DFT results

Q: What does MACE-MPA-0 (machine-learned potential) give for ScAlO3 [Pm-3m] (remark: without LO-TO splitting)?
A: The top zone-centre optical mode is 845 1/cm.

Q: What does PET-OMat-S (machine-learned potential) give for Mg2 O3 Zn1 [P-3m1] (+2% biaxial strain in the (0001) plane, other dimensions held) (remark: without LO-TO splitting)?
A: The top zone-centre optical mode is 568 1/cm.

Q: What does PET-MAD-S 1.6 (machine-learned potential) give for Cd1 F4 Sr1 [R-3m] (remark: without LO-TO splitting)?
A: The top zone-centre optical mode is 339 1/cm.

Task: estimate the PET-OMat-S (machine-learned potential) result for Co1 Cu1 Ni1 Pt1 [Pmmm] (remark: without LO-TO splitting).
Answer: top zone-centre optical mode 235 1/cm